Calculated properties

## MnFe2Ni (space group R-3m, No. 166)
PET-OMat-S (machine-learned potential) results
compression modulus: 83 GPa

## Ce2N2Se (space group P-3m1, No. 164), (10-11)-oriented surface, 9.1 Å thick film
r²SCAN results
surface formation energy: 1.3 J m⁻²

## LaCoSi3 (space group I4mm), (100) surface, 6.2 Å film
WC results
vacuum work function: 3.8 eV

## VCo (space group Pm-3m, No. 221)
LDA results
calculated energy gap: 0.0 eV

## Zn3Al2O6 (space group R3m, No. 160), Al_{i}^×, calculated in a cell of 44 atoms
r²SCAN+rVV10 results
calculated largest eigenvalue gap in the neighborhood of the Fermi level: 1.342 eV
calculated gap between the highest occupied and lowest unoccupied levels: 0.077 eV

## MgTi4O8 (space group F-43m, No. 216), (001)-oriented surface, 12.6 Å thick film
r²SCAN results
mean nearest-neighbor separation: 1.945 angstrom
film thickness t from the outermost nuclear positions: 10.57 angstrom
closest atom–atom distance: 1.847 angstrom

## Ba2Cu3O4Br2 (space group Fmmm, No. 69), Ga_{Cu} (site 1 of 2), 1 of 9 replaced
vdW-DF-C09 results
DOS within ~0.4 eV of EF: 0.246 states/eV per atom
total magnetic moment per cell: 0.000 μB
highest spin magnetic moment among all atomic sites: 0.001 μB

## ZnAl2Se3Te (space group P1, No. 1), V_{Al}^× (site 2 of 2), calculated in a cell of 35 atoms
HSE results
calculated largest eigenvalue gap in the neighborhood of the Fermi level: 1.025 eV
calculated gap between the highest occupied and lowest unoccupied levels: 0.819 eV
total magnetic moment per cell: 1 μB
highest spin magnetic moment among all atomic sites: 0.336 μB

## ordered Sn0.5Si0.5O2 (space group Cmmm, No. 65), (010)-oriented surface, 12.9 Å thick film
HSE06@PBE results
valence band maximum below the vacuum level: 8.6 eV

## Zn2In3AlO8 (space group R-3m), neutral Al-on-Zn antisite, 28-atom cell
HSE results
calculated largest eigenvalue gap in the neighborhood of the Fermi level: 2.925 eV
calculated gap between the highest occupied and lowest unoccupied levels: 0.000 eV

## cubic BaZrO3 (space group Pm-3m), Co substituting for Zr, 1 in 8
GGA-PBEsol results
remark: doubtful
substitution energy E_sub: 9.0 eV

## Li2ZrO3 (space group Cmmm), (100) surface, 6.3 Å film
HSEsol results
electron affinity χ: 2.1 eV

## InGaSeS (space group Ima2, No. 46)
LDA results
remark: doubtful: it includes the strain energy of another functional's geometry
formation energy: -0.5 eV/atom

## LaZn4 (space group Cmcm, No. 63), (100)-oriented surface, 12.5 Å thick film
r²SCAN results
vacuum work function: 3.7 eV

## In2Al2P3As (space group Fmm2, No. 42), Sn_{As}, 1 of 4 replaced
r²SCAN results
substitution energy E_sub: 2.4 eV

## Al6N5P (space group P31m, No. 157), N_{Al}^× (site 2 of 3), calculated in a cell of 36 atoms
WC results
remark: doubtful
calculated largest eigenvalue gap in the neighborhood of the Fermi level: 1.228 eV